Relaxed structures from a DFT study of interstitial H near the interface of Hf0.5Zr0.5O2/SiO2 on Si(001)

They can include metastable forms and reference structures, such as a clean host or a free molecule. Learned potentials proposed many of the starting structures, and made any amorphous part.

A periodic cell (H5Hf17O130Si122Zr16, net moment 1 μB), relaxed in r2SCAN:
290
Lattice="10.8885 0 0 0 10.8885 0 1.0861 -0.355 38.0228" pbc="T T T"
O 2.854 2.75 0.143
O 8.322 8.132 0.204
Si 4.031 3.878 0.282
Si 9.461 9.293 0.261
Si 1.592 1.752 0.412
Si 2.01 7.075 0.383
Si 4.114 9.411 0.418
Si 7.207 6.989 0.5
Si 7.514 1.821 0.568
Si 9.189 3.6 0.601
Si 0.247 8.175 1.542
Si 2.834 0.075 1.611
Si 5.678 2.808 1.65
Si 8.489 0.044 1.716
Si 3.035 5.486 1.722
Si 5.641 8.217 1.745
Si 8.319 5.405 1.798
Si 0.108 2.786 1.852
Si 4.28 1.401 2.974
Si 9.795 6.817 2.997
Si 1.539 9.554 2.998
Si 7.043 9.595 3.049
Si 1.569 4.178 3.071
Si 4.351 6.825 3.13
Si 9.792 1.317 3.194
Si 6.936 4.124 3.159
Si 5.638 0.05 4.384
Si 8.358 2.728 4.441
Si 2.939 2.76 4.378
Si 0.225 5.513 4.442
Si 2.922 8.211 4.386
Si 8.415 8.188 4.371
Si 0.268 -0.029 4.494
Si 5.657 5.489 4.535
Si 1.618 1.393 5.791
Si 6.992 1.384 5.785
Si 4.264 4.102 5.804
Si 9.744 4.113 5.777
Si 1.58 6.867 5.785
Si 7.07 6.857 5.807
Si 9.748 9.52 5.797
Si 4.295 9.563 5.765
Si 8.375 0.018 7.116
Si 0.226 2.75 7.135
Si 5.65 2.752 7.143
Si 2.923 5.493 7.137
Si 5.673 8.212 7.14
Si 2.963 0.038 7.164
Si 8.405 5.471 7.168
Si 0.218 8.181 7.167
Si 4.328 1.4 8.527
Si 9.73 1.381 8.482
Si 1.576 4.135 8.494
Si 7.015 4.102 8.507
Si 4.308 6.828 8.497
Si 9.758 6.829 8.542
Si 1.583 9.548 8.508
Si 7.041 9.567 8.506
Si 11.07 0.002 9.839
Si 2.968 2.805 9.841
Si 5.709 0.046 9.871
Si 8.365 2.727 9.864
Si 5.663 5.466 9.87
Si 11.113 5.463 9.888
Si 2.965 8.196 9.866
Si 8.382 8.199 9.882
Si 1.577 1.404 11.084
Si 9.708 4.104 11.208
Si 1.599 6.834 11.229
Si 7.008 6.836 11.23
Si 4.372 9.555 11.201
Si 7.041 1.375 11.296
Si 4.332 4.121 11.281
Si 9.718 9.558 11.276
Si 2.985 0.105 12.404
Si 11.086 2.681 12.457
Si 2.979 5.525 12.618
Si 8.361 5.483 12.583
Si 5.701 8.205 12.637
Si 11.122 8.192 12.585
Si 8.342 -0.019 12.711
Si 5.691 2.744 12.669
Si 1.685 9.627 13.743
Si 1.559 4.054 13.755
Si 4.296 1.32 13.943
Si 9.797 1.351 13.941
Si 9.75 6.837 13.948
Si 7.035 4.138 14.032
Si 4.272 6.937 14.044
Si 7.018 9.498 14.176
Si 2.646 2.507 15.103
Si 10.959 5.211 15.094
Si 0.564 0.195 15.162
Si 8.747 2.999 15.209
Si 3.285 8.779 15.221
Si 5.87 5.784 15.302
Si 5.103 10.407 15.258
Si 8.257 7.861 15.485
O 1.579 1.387 15.645
O 9.862 4.116 15.7
O 7.073 6.778 15.787
H 0.855 5.845 16.177
O 8.195 2.237 16.546
O 3.112 3.262 16.47
O 11.183 10.234 16.544
H 5.369 -0.044 16.66
O 5.111 5.403 16.696
O 2.473 8.63 16.674
O 8.924 8.111 16.975
Si 1.285 9.373 17.518
O 6.524 3.62 17.948
Si 7.901 2.767 18.046
Si 2.63 3.41 18
O 10.069 5.949 18.02
O 1.109 4.006 18.085
Si 5.349 4.713 18.125
Si 9.797 7.537 18.229
O 11.229 8.295 18.268
O 9.279 3.504 18.531
O 2.015 10.322 18.609
O 3.866 4.266 18.664
Si 10.547 4.535 18.672
O 2.743 1.996 18.778
O 7.482 1.552 18.995
O 5.972 5.698 19.252
Si 2.077 0.738 19.558
O 9.001 7.762 19.652
O 0.568 1.25 19.884
O 6.658 10.126 19.97
O 10.811 4.792 20.239
Si 7.541 0.583 20.275
O 9.133 0.274 20.469
H 3.321 2.829 20.651
Si 6.468 5.306 20.75
O 2.913 0.483 20.906
O 7.913 4.654 20.996
Si 10.401 1.051 21.071
Si 9.19 8.054 21.247
Hf 5.992 8.855 21.306
O 5.401 4.265 21.404
O 6.421 6.748 21.492
O 3.175 3.032 21.59
O 3.261 5.751 21.649
O 10.39 9.01 21.55
O 7.081 1.246 21.661
Zr 9.772 4.533 21.849
O 10.051 2.459 21.873
O 4.154 8.215 21.928
Si 3.972 4.38 22.106
O 9.346 6.667 22.134
O 7.858 8.666 22.055
O 1.542 7.673 22.176
O 11.084 0.332 22.36
Si 3.012 7.167 22.4
O 5.393 10.284 22.583
Hf 3.176 0.967 22.842
Zr 0.679 9.237 23.136
O 11.302 4.846 23.242
O 2.572 9.935 23.289
Zr 7.552 6.663 23.376
O 4.917 1.928 23.535
Hf 6.598 0.85 23.553
O 1.699 2.083 23.556
O 3.747 4.399 23.739
O 6.416 5.012 23.819
Hf 10.484 1.623 23.948
O 8.462 1.98 24.024
O 8.826 4.909 23.961
O 3.321 7.111 24.069
O 5.849 7.596 24.096
Zr 4.44 9.181 24.173
Hf 1.798 3.965 24.456
O 11.463 7.875 24.715
O 10.687 -0.164 24.783
Zr 10.352 6.112 24.804
O 8.682 7.514 24.837
O 6.235 10.149 24.908
O 3.692 0.316 24.999
Hf 5.012 5.892 25.035
Zr 7.469 3.607 25.055
O 11.005 3.04 25.348
O 6.574 1.689 25.533
O 1.277 5.545 25.643
Zr 4.464 2.142 25.752
O 5.543 4.04 25.967
O 2.657 3.072 26.065
Hf 2.133 7.378 26.104
O 3.71 8.759 26.069
O 6.641 6.307 26.341
O 3.705 6.006 26.541
O 8.62 9.77 26.569
O 9.699 6.028 26.666
Zr 6.792 -0.209 26.806
Hf 10.516 10.475 26.835
Hf 8.251 7.632 26.861
O 1.23 9.136 26.934
O 1.431 0.803 26.953
O 7.958 3.765 26.951
Zr 3.044 10.535 26.961
O 9.912 1.492 27.162
Hf 0.899 2.716 27.314
O 4.823 0.782 27.399
O 6.512 8.823 27.637
Zr 6.446 4.933 27.93
O 1.906 6.929 28.135
O 9.917 7.932 28.126
O 7.294 1.152 28.251
O 10.344 3.966 28.28
Hf 8.842 2.542 28.47
O 4.858 3.685 28.519
O 2.185 3.812 28.46
Zr 3.335 5.499 28.589
O 7.957 6.206 28.607
Hf 9.89 5.895 28.849
O 5.18 6.435 28.9
O 10.581 10.357 28.938
O 2.74 9.716 28.956
Zr 11.684 8.541 29.063
Zr 5.589 1.88 29.245
O 0.886 1.892 29.439
O 7.254 3.493 29.473
Hf 5.757 8.352 29.472
O 5.403 10.476 29.764
O 3.697 1.5 29.918
O 11.04 6.946 30.211
Hf 2.344 2.969 30.312
O 9.227 1.91 30.363
O 2.925 5.108 30.492
O 7.358 8.203 30.475
Hf 3.583 10.365 30.588
Zr 10.852 0.506 30.672
O 9.5 4.708 30.822
O 4.383 8.466 30.974
O 11.759 9.383 30.989
O 5.801 2.527 31.321
Zr 7.874 3.269 31.491
O 1.955 0.888 31.682
O 1.01 3.708 31.722
Si 10.538 4.529 32.038
Si 7.683 8.428 32.039
O 3.456 3.358 32.189
O 7.044 4.979 32.168
Hf 11.135 7.879 32.233
O 9.144 7.873 32.312
O 9.848 0.137 32.392
O 2.363 7.228 32.354
O 7.434 9.98 32.396
Si 4.81 2.604 32.611
Zr 2.481 5.192 32.573
O 7.756 1.73 32.735
O 11.189 5.831 32.726
O 3.184 9.851 32.773
O 6.474 7.628 32.873
Si 8.368 0.271 33.023
O 4.263 1.116 32.997
Hf 4.034 7.973 33.037
Si 2.741 0.492 33.074
O 4.707 5.97 33.067
O 9.734 3.611 33.151
Si 6.353 5.975 33.202
O 5.426 3.335 33.936
O 11.182 8.74 34.022
O 1.917 0.799 34.396
O 2.409 5.235 34.538
O 8.221 0.084 34.645
O 7.175 5.859 34.609
Si 9.965 3.459 34.807
O 3.391 7.659 34.907
O 11.491 2.901 35.149
O 8.773 2.53 35.345
O 9.245 7.491 35.34
O 3.469 2.571 35.418
O 9.627 4.933 35.37
Si 1.942 1.976 35.521
Si 5.096 2.827 35.465
Si 2.427 6.501 35.545
Si 10.739 8.17 35.455
O 6.179 1.601 35.63
Si 8.478 6.081 35.566
Si 7.79 1.268 35.655
O 11.808 7.02 35.848
O 5.426 3.845 36.7
O 10.79 9.265 36.688
O 1.857 1.292 36.992
O 2.869 5.928 37.003
O 7.865 6.014 37.071
O 8.15 0.809 37.154
H 5.851 9.625 37.231
H 10.764 3.67 37.296
O 4.117 7.919 37.969

A periodic cell (H5Hf17O130Si122Zr16, charge -1), relaxed in r2SCAN:
290
Lattice="10.8885 0 0 0 10.8885 0 1.0861 -0.355 38.0228" pbc="T T T"
O 2.882 2.741 0.158
O 8.344 8.124 0.209
Si 4.06 3.87 0.284
Si 9.488 9.281 0.255
Si 1.618 1.743 0.416
Si 2.033 7.061 0.373
Si 4.136 9.402 0.425
Si 7.228 6.979 0.492
Si 7.537 1.809 0.564
Si 9.212 3.588 0.605
Si 0.27 8.16 1.539
Si 2.855 0.065 1.618
Si 8.512 0.031 1.712
Si 5.703 2.794 1.653
Si 3.055 5.475 1.722
Si 5.664 8.203 1.747
Si 8.336 5.394 1.798
Si 0.129 2.773 1.857
Si 4.302 1.389 2.98
Si 9.814 6.804 2.998
Si 1.558 9.539 3.001
Si 7.065 9.582 3.049
Si 1.59 4.167 3.074
Si 4.371 6.812 3.132
Si 9.811 1.302 3.197
Si 6.956 4.112 3.162
Si 5.658 0.035 4.388
Si 2.957 2.748 4.383
Si 8.377 2.713 4.446
Si 0.242 5.498 4.444
Si 2.94 8.197 4.391
Si 8.433 8.175 4.374
Si 5.673 5.474 4.54
Si 0.284 10.843 4.498
Si 1.635 1.378 5.795
Si 7.01 1.368 5.791
Si 4.28 4.088 5.812
Si 9.762 4.097 5.782
Si 7.087 6.843 5.812
Si 1.597 6.851 5.79
Si 4.314 9.549 5.77
Si 9.764 9.504 5.804
Si 8.39 0.002 7.126
Si 0.242 2.732 7.143
Si 5.665 2.735 7.149
Si 2.938 5.478 7.148
Si 5.689 8.196 7.149
Si 2.979 0.022 7.169
Si 8.421 5.454 7.172
Si 0.234 8.163 7.174
Si 4.343 1.382 8.535
Si 9.744 1.365 8.493
Si 1.59 4.118 8.506
Si 7.029 4.086 8.512
Si 4.323 6.814 8.509
Si 9.774 6.809 8.549
Si 1.598 9.532 8.512
Si 7.056 9.55 8.519
Si 11.085 -0.019 9.847
Si 5.721 0.029 9.885
Si 8.374 2.711 9.873
Si 2.984 2.786 9.852
Si 5.678 5.447 9.88
Si 11.123 5.441 9.904
Si 2.977 8.185 9.876
Si 8.396 8.175 9.892
Si 1.592 1.383 11.092
Si 9.71 4.085 11.225
Si 1.611 6.819 11.237
Si 7.023 6.812 11.245
Si 4.382 9.541 11.219
Si 7.051 1.363 11.311
Si 4.348 4.102 11.293
Si 9.732 9.534 11.284
Si 2.998 0.095 12.428
Si 11.091 2.652 12.458
Si 2.995 5.511 12.622
Si 8.364 5.458 12.615
Si 5.712 8.18 12.647
Si 11.132 8.167 12.6
Si 8.353 -0.043 12.713
Si 5.704 2.732 12.694
Si 1.559 4.042 13.735
Si 1.699 9.6 13.755
Si 9.813 1.311 13.946
Si 4.301 1.319 13.975
Si 9.759 6.816 13.972
Si 7.039 4.118 14.081
Si 4.293 6.909 14.06
Si 7.026 9.479 14.177
Si 2.635 2.522 15.114
Si 10.972 5.18 15.107
Si 0.584 0.161 15.183
Si 8.763 2.947 15.222
Si 3.307 8.752 15.224
Si 5.115 10.392 15.266
Si 5.868 5.769 15.368
Si 8.264 7.856 15.501
O 1.58 1.38 15.611
O 9.884 4.066 15.681
O 7.082 6.773 15.806
H 0.89 5.796 16.181
O 8.228 2.153 16.541
O 3.006 3.323 16.471
O 11.252 10.224 16.579
H 5.393 -0.076 16.669
O 2.507 8.583 16.669
O 5.094 5.442 16.764
O 8.938 8.154 16.968
Si 1.343 9.334 17.55
O 6.411 3.493 17.763
O 10.027 5.953 17.936
Si 7.827 2.725 18.012
Si 2.527 3.384 18.027
O 1.011 3.997 18.132
Si 5.294 4.603 18.135
Si 9.81 7.534 18.215
O 11.264 8.249 18.248
O 9.128 3.586 18.479
O 2.575 1.911 18.655
O 3.802 4.2 18.664
Si 10.442 4.558 18.691
O 2.111 10.225 18.652
O 7.385 1.531 18.977
O 6.013 5.443 19.313
Si 2.018 0.692 19.558
O 9.043 7.76 19.64
O 11.348 0.971 19.84
O 6.467 10.087 19.934
Si 7.429 0.5 20.217
O 10.669 4.907 20.234
O 8.982 0.047 20.337
O 2.853 0.577 20.926
Si 10.155 1.014 20.923
Si 6.317 5.205 20.886
O 9.597 2.506 21.1
Si 9.223 8.045 21.238
Hf 5.92 8.833 21.337
O 7.768 4.741 21.388
O 5.203 4.161 21.48
O 6.193 6.714 21.491
O 7.026 1.166 21.627
O 10.36 9.07 21.576
O 3.204 5.779 21.727
Zr 9.793 4.34 21.899
O 4.076 8.271 21.959
O 7.813 8.579 21.978
O 9.396 6.675 22.133
O 2.755 3.157 22.216
O 1.501 7.757 22.201
Si 3.815 4.374 22.259
O 10.713 0.522 22.389
Si 2.948 7.205 22.435
O 5.324 10.323 22.605
Hf 3.147 1.043 22.836
H 10.875 3.008 22.972
O 11.398 5.124 23.141
Zr 7.584 6.577 23.225
Zr 11.532 9.325 23.157
O 2.547 10 23.331
Hf 6.571 0.872 23.53
O 4.893 1.989 23.586
O 1.652 1.698 23.922
O 3.789 4.58 23.914
O 6.453 5.001 23.878
O 8.438 2.002 23.956
O 8.899 4.856 23.957
O 5.85 7.599 24.046
Hf 1.691 3.813 24.145
O 3.299 7.204 24.103
Hf 10.435 1.548 24.156
Zr 4.427 9.192 24.162
Zr 10.43 6.128 24.698
O 11.473 7.913 24.716
O 8.647 7.448 24.774
O 10.694 10.551 24.825
O 6.296 10.153 24.868
Zr 7.537 3.63 25.041
Hf 5.018 5.939 25.011
O 3.779 0.322 25.112
O 10.991 3.153 25.364
O 6.593 1.703 25.531
O 1.353 5.515 25.523
Zr 4.511 2.277 25.722
O 2.683 3.064 25.953
O 5.596 4.044 26.003
Hf 2.134 7.318 26.055
O 3.716 8.772 26.087
O 6.671 6.314 26.378
O 8.615 9.76 26.546
O 3.767 6.057 26.571
O 9.767 6.061 26.634
Zr 6.824 -0.217 26.751
Hf 8.289 7.595 26.774
O 1.46 0.795 26.93
Hf 10.528 10.396 26.857
Zr 3.043 10.496 26.949
O 9.918 1.457 27.026
O 8.009 3.768 26.956
O 1.297 9.134 26.951
Hf 0.973 2.749 27.213
O 4.71 0.96 27.392
O 6.492 8.848 27.605
Zr 6.505 4.952 27.933
O 1.877 6.876 28.121
O 9.979 7.995 28.065
O 7.291 1.151 28.211
O 10.399 3.94 28.248
Hf 8.895 2.507 28.409
O 2.261 3.792 28.409
O 4.907 3.713 28.54
Zr 3.374 5.508 28.559
O 8.038 6.2 28.599
Hf 9.971 5.901 28.753
O 5.22 6.446 28.928
O 2.798 9.72 28.953
O 10.622 10.372 28.951
Zr 0.839 8.534 29.053
Zr 5.614 1.902 29.236
O 0.925 1.897 29.434
Hf 5.792 8.369 29.443
O 7.315 3.468 29.451
O 5.421 10.502 29.72
O 3.74 1.521 29.968
O 11.041 6.963 30.194
O 9.259 1.881 30.323
Hf 2.373 2.983 30.282
O 7.4 8.237 30.446
O 2.908 5.123 30.467
Hf 3.621 10.383 30.589
Zr 10.897 0.52 30.666
O 9.554 4.672 30.815
O 4.44 8.498 30.98
O 0.929 9.382 30.984
O 5.853 2.532 31.321
Zr 7.932 3.267 31.451
O 1.991 0.883 31.694
O 1.061 3.692 31.737
Si 10.587 4.517 32.032
Si 7.72 8.444 32.011
O 3.512 3.385 32.164
O 7.093 4.975 32.151
Hf 11.167 7.88 32.205
O 2.405 7.238 32.341
O 9.178 7.891 32.302
O 9.895 0.139 32.394
O 7.47 9.994 32.385
Zr 2.522 5.198 32.548
Si 4.853 2.621 32.599
O 7.814 1.745 32.729
O 11.232 5.833 32.704
O 6.521 7.632 32.848
O 3.241 9.862 32.791
Si 8.412 0.28 33.01
O 4.297 1.143 33.011
O 4.753 5.976 33.048
Hf 4.076 7.978 33.019
Si 2.783 0.5 33.079
O 9.79 3.612 33.162
Si 6.4 5.978 33.175
O 5.458 3.349 33.937
O 11.221 8.73 34.012
O 1.956 0.802 34.404
O 2.446 5.235 34.523
O 8.255 0.089 34.636
O 7.215 5.865 34.591
Si 10.006 3.461 34.809
O 3.436 7.657 34.902
O 11.53 2.904 35.17
O 9.284 7.488 35.342
O 8.816 2.531 35.356
O 3.505 2.574 35.434
O 9.662 4.931 35.381
Si 10.78 8.163 35.442
Si 1.979 1.978 35.526
Si 5.131 2.832 35.458
Si 2.469 6.498 35.528
Si 7.827 1.271 35.645
O 6.217 1.608 35.627
Si 8.51 6.08 35.554
O 11.851 7.019 35.848
O 5.458 3.839 36.708
O 10.821 9.254 36.685
O 1.891 1.286 36.997
O 2.906 5.92 36.992
O 8.176 0.802 37.148
O 7.888 6.015 37.06
H 5.874 9.62 37.24
H 10.792 3.662 37.305
O 4.139 7.913 37.977

A periodic cell (H5Hf17O130Si122Zr16, charge -1), relaxed in r2SCAN:
290
Lattice="10.8885 0 0 0 10.8885 0 1.0861 -0.355 38.0228" pbc="T T T"
O 2.858 2.744 0.151
O 8.322 8.127 0.203
Si 4.038 3.869 0.295
Si 9.468 9.282 0.266
Si 1.597 1.745 0.429
Si 2.013 7.065 0.387
Si 4.111 9.406 0.439
Si 7.209 6.982 0.507
Si 7.516 1.813 0.58
Si 9.189 3.595 0.618
Si 2.833 0.07 1.635
Si 0.249 8.164 1.554
Si 8.493 0.035 1.725
Si 5.68 2.798 1.667
Si 3.036 5.479 1.733
Si 8.317 5.401 1.815
Si 5.643 8.209 1.758
Si 0.11 2.781 1.867
Si 4.278 1.399 2.999
Si 9.792 6.814 3.017
Si 1.535 9.547 3.018
Si 1.568 4.176 3.089
Si 4.349 6.82 3.146
Si 7.042 9.59 3.064
Si 9.79 1.311 3.209
Si 6.933 4.12 3.177
Si 5.638 0.046 4.407
Si 2.936 2.761 4.404
Si 2.92 8.207 4.408
Si 8.411 8.187 4.394
Si 0.263 -0.033 4.516
Si 8.357 2.723 4.461
Si 0.222 5.51 4.463
Si 5.652 5.486 4.556
Si 1.611 1.393 5.816
Si 6.99 1.382 5.81
Si 4.259 4.105 5.834
Si 9.739 4.111 5.8
Si 1.576 6.866 5.811
Si 7.063 6.857 5.831
Si 9.741 9.52 5.825
Si 4.291 9.562 5.789
Si 2.958 0.039 7.189
Si 8.369 0.019 7.151
Si 0.218 2.75 7.165
Si 5.648 2.752 7.17
Si 2.917 5.497 7.172
Si 8.398 5.469 7.192
Si 0.213 8.182 7.195
Si 5.667 8.211 7.17
Si 9.721 1.386 8.519
Si 1.568 4.136 8.529
Si 7.006 4.106 8.538
Si 4.298 6.838 8.537
Si 1.576 9.554 8.537
Si 7.032 9.567 8.542
Si 4.323 1.402 8.555
Si 9.752 6.826 8.568
Si 11.068 0.009 9.875
Si 5.698 0.05 9.908
Si 8.354 2.735 9.903
Si 2.965 2.806 9.873
Si 5.648 5.466 9.906
Si 11.103 5.465 9.925
Si 2.955 8.215 9.909
Si 8.374 8.192 9.913
Si 1.581 1.408 11.126
Si 7.019 1.389 11.335
Si 4.315 4.124 11.324
Si 9.7 4.106 11.253
Si 1.589 6.843 11.262
Si 6.995 6.832 11.264
Si 4.351 9.585 11.257
Si 9.711 9.557 11.3
Si 2.982 0.144 12.495
Si 11.101 2.693 12.495
Si 8.339 5.474 12.629
Si 11.114 8.2 12.621
Si 8.336 -0.012 12.723
Si 5.658 2.742 12.726
Si 2.956 5.529 12.659
Si 5.684 8.21 12.661
Si 1.55 4.065 13.821
Si 1.677 9.629 13.797
Si 9.821 1.327 13.946
Si 9.733 6.843 13.97
Si 4.245 1.392 14.075
Si 7.011 4.121 14.085
Si 4.263 6.938 14.072
Si 6.993 9.523 14.178
Si 10.925 5.216 15.137
Si 0.574 0.196 15.235
Si 8.746 2.944 15.206
Si 2.605 2.617 15.313
Si 5.851 5.789 15.348
Si 3.289 8.779 15.26
Si 5.092 10.428 15.292
Si 8.23 7.897 15.47
O 1.552 1.415 15.665
O 9.798 4.119 15.68
O 7.063 6.801 15.759
H 0.806 5.886 16.203
O 8.296 2.075 16.523
O 2.937 3.442 16.634
O 11.223 10.237 16.624
H 5.399 -0.087 16.702
O 2.498 8.623 16.717
O 5.116 5.482 16.76
O 8.867 8.186 16.963
O 6.486 3.493 17.603
Si 1.283 9.304 17.581
O 0.823 3.9 17.843
O 9.85 5.912 17.909
Si 7.821 2.667 17.957
Si 5.37 4.569 18.072
Si 9.727 7.499 18.171
O 11.204 8.161 18.197
Si 2.471 3.399 18.315
O 2.653 1.731 18.424
Si 10.389 4.488 18.534
O 9.079 3.489 18.563
O 4.002 4.075 18.695
O 1.946 10.127 18.803
O 7.329 1.525 18.975
O 6.158 5.405 19.243
Si 2.072 0.71 19.496
O 8.987 7.747 19.627
H 2.073 3.672 19.73
O 11.451 1.208 19.886
O 6.634 10.087 20.003
O 10.662 4.826 20.106
Si 7.484 0.576 20.26
O 9.084 0.305 20.423
Si 6.399 5.183 20.812
O 2.931 0.604 20.877
Si 10.376 1.035 21.04
Si 9.224 8.018 21.209
O 7.836 4.63 21.29
Hf 5.994 8.805 21.328
O 5.295 4.168 21.465
O 6.315 6.686 21.456
O 10.4 8.998 21.52
O 7.048 1.235 21.663
O 3.265 5.772 21.7
Zr 9.809 4.502 21.774
O 10.055 2.435 21.876
O 4.13 8.261 21.942
O 7.869 8.571 22.033
O 9.414 6.642 22.108
O 2.869 3.152 22.238
Si 3.902 4.379 22.216
O 1.538 7.68 22.191
O 10.989 0.292 22.357
Si 3.012 7.189 22.413
O 5.403 10.285 22.603
Hf 3.156 1.054 22.768
Zr 0.679 9.242 23.126
O 11.342 4.814 23.155
Zr 7.604 6.593 23.285
O 2.568 9.987 23.307
Hf 6.587 0.859 23.555
O 4.906 1.947 23.61
O 1.598 1.809 23.757
Hf 10.439 1.561 23.947
O 3.861 4.613 23.885
O 6.474 5.006 23.87
O 8.416 1.968 24.015
O 8.888 4.862 23.969
O 5.884 7.6 24.045
O 3.333 7.206 24.089
Zr 4.437 9.199 24.149
Hf 1.871 3.822 24.198
O 11.469 7.849 24.713
Zr 10.438 6.03 24.754
O 8.698 7.432 24.803
O 10.63 10.652 24.784
O 6.257 10.147 24.916
Zr 7.54 3.618 25.049
Hf 5.049 5.943 25.019
O 3.726 0.322 25.119
O 11 3.083 25.286
O 1.398 5.48 25.497
O 6.594 1.677 25.576
Zr 4.552 2.215 25.766
O 2.71 3.02 25.946
O 5.601 4.032 25.984
Hf 2.148 7.32 26.05
O 3.716 8.757 26.081
O 6.693 6.294 26.377
O 3.77 6.041 26.559
O 9.791 6.006 26.647
O 8.637 9.742 26.565
Zr 6.84 -0.246 26.791
Hf 8.306 7.577 26.807
Hf 10.539 10.447 26.823
O 1.467 0.791 26.924
O 1.272 9.127 26.924
O 8.004 3.749 26.968
Zr 3.037 10.473 26.955
O 9.938 1.475 27.111
Hf 0.926 2.73 27.182
O 4.723 0.89 27.405
O 6.52 8.807 27.625
Zr 6.494 4.924 27.935
O 1.877 6.866 28.097
O 9.959 7.924 28.1
O 7.293 1.134 28.241
O 10.396 3.927 28.259
O 2.239 3.758 28.386
Hf 8.883 2.512 28.453
O 4.898 3.656 28.503
Zr 3.351 5.473 28.546
O 8.027 6.17 28.602
Hf 9.959 5.87 28.808
O 5.205 6.407 28.922
O 10.608 10.338 28.93
Zr 11.707 8.516 29.047
O 2.778 9.693 28.952
Zr 5.609 1.875 29.262
O 0.903 1.869 29.441
O 7.292 3.463 29.474
Hf 5.777 8.331 29.454
O 5.41 10.468 29.726
O 3.726 1.494 29.963
O 11.063 6.934 30.204
Hf 2.351 2.956 30.274
O 9.246 1.875 30.353
O 2.897 5.094 30.45
O 7.38 8.2 30.461
Hf 3.604 10.354 30.592
Zr 10.88 0.489 30.664
O 9.543 4.67 30.811
O 4.421 8.469 30.979
O 0.908 9.363 30.977
O 5.836 2.512 31.332
Zr 7.914 3.25 31.483
O 1.972 0.86 31.691
O 1.044 3.68 31.729
Si 10.573 4.505 32.033
Si 7.709 8.418 32.025
O 3.493 3.364 32.158
O 7.081 4.962 32.166
Hf 11.162 7.864 32.221
O 2.395 7.217 32.342
O 9.171 7.863 32.296
O 9.88 0.118 32.396
O 7.464 9.968 32.393
Si 4.83 2.601 32.61
Zr 2.51 5.178 32.553
O 7.793 1.717 32.736
O 11.22 5.815 32.711
O 3.221 9.841 32.784
O 6.507 7.614 32.863
Si 8.401 0.257 33.024
O 4.276 1.12 33.008
Hf 4.062 7.959 33.032
Si 2.761 0.48 33.081
O 4.738 5.957 33.051
O 9.766 3.6 33.154
Si 6.385 5.96 33.193
O 5.436 3.333 33.94
O 11.202 8.72 34.017
O 1.937 0.783 34.405
O 2.436 5.224 34.522
O 8.242 0.072 34.648
O 7.194 5.848 34.607
Si 9.987 3.448 34.811
O 3.417 7.643 34.902
O 11.512 2.889 35.159
O 8.794 2.518 35.343
O 9.265 7.476 35.338
O 3.485 2.558 35.426
O 9.644 4.92 35.374
Si 1.96 1.961 35.532
Si 5.112 2.819 35.469
Si 2.45 6.485 35.538
Si 10.76 8.153 35.452
O 6.198 1.593 35.624
Si 8.494 6.069 35.569
Si 7.809 1.258 35.656
O 11.829 7.002 35.837
O 5.439 3.829 36.71
O 10.808 9.244 36.689
O 1.871 1.279 37.002
O 2.887 5.919 37.001
O 7.878 6.006 37.072
O 8.161 0.806 37.158
H 10.76 3.662 37.31
H 5.846 9.625 37.251
O 4.115 7.917 37.979
